Computed values

PbCs2F5 (space group Immm) by DFT-r2SCAN => interband ε2 (3 eV) 0.02, interband ε2 (5 eV) 1.6
Ru2Y2CP2 (space group C2/m) by DFT-r2SCAN => field gradient Vzz (Y) 3.28 ×10²¹ V/m², field gradient's asymmetry (Y) 0.61, field gradient Vzz (Ru) -3.45 ×10²¹ V/m², field gradient's asymmetry (Ru) 0.38, quadrupole coupling size (Ru) 38.4 MHz, highest NQR line (Ru) 11.2 MHz
PtIr3Ca2Si4 (space group P-4m2) by DFT-r2SCAN => field gradient Vzz (Ca) 1.68 ×10²¹ V/m², field gradient's asymmetry (Ca) 0.13, quadrupole coupling size (Ca) 1.66 MHz, highest NQR line (Ca) 0.355 MHz
LaAuTe (space group P4/nmm) by r2SCAN+rVV10 => band centre from the Fermi level (filled shells, Te 5s) -10.82 eV, electrons per atom (filled shells, Te 5p) 4.5, band centre from the Fermi level (filled shells, Te 5p) -2.37 eV
Ga3Al (space group Imm2) by DFT-r2SCAN => field gradient Vzz (Al) -0.86 ×10²¹ V/m², field gradient's asymmetry (Al) 0.33, quadrupole coupling size (Al) 3.05 MHz, highest NQR line (Al) 0.897 MHz
Pd6SrSi4 (space group P-6m2) by DFT-r2SCAN => shear modulus 47.6 GPa, Young's modulus 129 GPa, Poisson ratio 0.36, density 8.05 g/cm³, hydrostatic bulk modulus 153 GPa, universal anisotropy index 0.15
Cu2FeO2(BO3) (space group P21/c) by r2SCAN+U => mean Bader charge (Cu) 1.23 e, mean Bader charge (Fe) 1.95 e, mean Bader charge (B) 2.41 e, mean Bader charge (O) -1.37 e
PuLaCs2O6 (space group Fm-3m) by r2SCAN+U => field gradient Vzz (O) 5.38 ×10²¹ V/m², field gradient's asymmetry (O) 0.00, quadrupole coupling size (O) 3.33 MHz, highest NQR line (O) 0.999 MHz
GaPt7Ca2Si3 (space group I-4m2) by DFT-r2SCAN => width of hyperbolic range 0.00 eV, mean interband ε2 from 800 to 2500 nm 31
Cs2Zn(CO3)2 (space group R-3m) by r2SCAN+rVV10 shifted to the HSE06 gap => refractive index at long wavelengths 1.69, electronic permittivity 2.86, refractive index at 589 nm 1.71, birefringence at long wavelengths 0.144, birefringence at 589 nm 0.153, Abbe number 60
C6H6N10O10 (space group P2_1/c) by r2SCAN+SOC => valence spin splitting 0.00 meV, valence spin splitting coefficient α 0.00 eV Å, conduction spin splitting 0.00 meV, conduction spin splitting coefficient α 0.00 eV Å
ReK2OBr5 (space group I4mm) by r2SCAN+rVV10 => electron density of states mass 8.4 m_e, effective density of conduction states at 300 K 6.1e+20 per cm³, distance to the next conduction band 0.00 eV, hole mass 2.1 m_e, hole density of states mass 5.4 m_e, effective density of valence states at 300 K 3.1e+20 per cm³
Ba2PdSbO6 (space group Fm-3m) by DFT-r2SCAN => states at Fermi level with spin-orbit coupling 0.13 per eV per atom
double perovskite strontium aluminum niobate by DFT-r2SCAN => distance to the next valence band 0.00 eV
Al11Ba3 (space group Immm) by DFT-r2SCAN => mean Bader basin volume (Ba) 25.8 Å³, mean Bader basin volume (Al) 23.0 Å³
Hf4SrN6 (space group Cmcm) by DFT-r2SCAN => mean Bader basin volume (Sr) 15.4 Å³, mean Bader basin volume (Hf) 10.8 Å³, mean Bader basin volume (N) 14.2 Å³
AlZr6C4 (space group Cmcm) by DFT-r2SCAN => interband ε2 (0.5 eV) 33, interband ε2 (0.75 eV) 27, interband ε2 (1 eV) 23, interband ε2 (1.25 eV) 20, interband ε2 (1.5 eV) 16, interband ε2 (2 eV) 14
Ti2Mn2Rh2GeSi (space group P-4m2) by DFT-r2SCAN => volume 12.8 Å³/atom
HfSc2K2Se6 (space group C2/m) by DFT-HSE06 => calculated least direct gap 2.83 eV, calculated band gap with spin-orbit coupling 1.82 eV, calculated least direct gap with spin-orbit coupling 2.63 eV
AlAu4Cu (space group Cmmm) by DFT-r2SCAN => plasma frequency 7.36 eV, rms Fermi velocity 10.7 ×10⁵ m/s, resistivity times mean free path 10.2 ×10⁻¹⁶ Ω m², lowest plasma frequency 6.99 eV, highest plasma frequency 7.65 eV, resistivity times mean free path along best axis 9.47 ×10⁻¹⁶ Ω m²
LaCu6 (space group P21/c) by DFT-r2SCAN => plasma frequency 3.10 eV, rms Fermi velocity 3.52 ×10⁵ m/s, resistivity times mean free path 20.0 ×10⁻¹⁶ Ω m², lowest plasma frequency 2.66 eV, highest plasma frequency 3.52 eV, resistivity times mean free path along best axis 16.1 ×10⁻¹⁶ Ω m²
PbKPS4 (space group Pnma) by r2SCAN+rVV10 shifted to the HSE06 gap => refractive index at 589 nm (along a) 2.40, refractive index at 589 nm (along b) 2.45, refractive index at 589 nm (along c) 2.52
TaMn4Ni15 (space group P4/mmm) by DFT-r2SCAN => site moments (Ta) -0.06 μB
PbRbPS4 (space group P2_12_12_1) by r2SCAN+rVV10 => distance to the next valence band 0.00 eV
RuLiRb2F6 (space group Fm-3m) by DFT-HSE06 => sizes of the largest moments within atomic spheres (Ru) 0.65 μB
CuNi3La2P4 (space group P-4m2) by DFT-r2SCAN => colour CIELAB (L*) 72, colour CIELAB (a*) 0.00, colour CIELAB (b*) -1, colour CIELAB (C*) 1
Ba3Ca2(PO4)3F (space group P63/m) by DFT-r2SCAN => field gradient Vzz (Ba) 10.6 ×10²¹ V/m², field gradient's asymmetry (Ba) 0.27, quadrupole coupling size (Ba) 60.4 MHz, highest NQR line (Ba) 30.6 MHz, field gradient Vzz (Ca) -3.32 ×10²¹ V/m², field gradient's asymmetry (Ca) 0.00
AuPtY2 (space group Pmc2_1) by DFT-r2SCAN => absorption of a small sphere in water (400 to 700 nm) 21 μm²/μm³, absorption of a small sphere in water (700 to 1350 nm) 6.8 μm²/μm³
InNi3 (space group I4/mmm) by DFT-r2SCAN => states at the Fermi level per eV per atom of its element (Ni 3d) 1.04, states at the Fermi level per eV per atom of its element (In 5s) 0.032, states at the Fermi level per eV per atom of its element (In 5p) 0.20
ZrNp3Na3S8 (space group R-3m) by DFT-HSE06 => calculated band gap 1.02 eV
Mo6ScS8 (space group R-3) by DFT-r2SCAN => unscreened plasma energy of free electrons 1.59 eV, least unscreened plasma energy over polarisations 1.03 eV, lowest plasmon 21.57 eV, sunlight absorbed by an opaque piece 58 %, daylight through a 10 nm film 29 %, width of hyperbolic range 0.00 eV
Ti3FeIr2 (space group P4/mmm) by DFT-r2SCAN => net magnetic moment 0.00 μB/atom